Task: estimate the r2SCAN meta-GGA result for Cu substituting for Co at the coincidence interface of Si-terminated CoSi2(111) with N-terminated wurtzite AlN(000-1) (most stable site, one solute atom per 1.10 nm², matched at 9:13 surface cells, rotated by 13.9°, AlN strained by 0.7% and 0.7%) (remark: an idealized interface, with no sites tried inside the AlN).
Answer: nearest N neighbour distance from the Cu solute 2.03 Å, nearest Si neighbour distance from the Cu solute 2.32 Å, Bader charge of the Cu solute 0.00 e, Hirshfeld-projected local moment on the Cu impurity atom 0.00 Bohr magnetons and Cu solute Voronoi volume 14.5 Å^3